Computed values

According to GGA-PBEsol, Ti3Sn (Pm-3m, #221) has an atomic volume of 17.4 Å³/atom.
At the HSE06 level, distrontium cuprate (Immm, #71) (uniaxially strained by -1% along [001]) shows an average DOS within approximately ±0.2 eV of the Fermi level of 0.086 states/eV per atom, an energy relative to the unstrained structure of 0.768 meV atom⁻¹ and a uniaxial normal stress (compression negative) of -1.732 GPa.
According to LDA, CaMgAgAlS4 (I-4, #82) has an atomic volume of 22.8 Å³/atom.
At the r²SCAN level, SrLaTi2O6 (I-42m) shows an average DOS within approximately ±0.2 eV of the Fermi level of 0.285 states/eV per atom.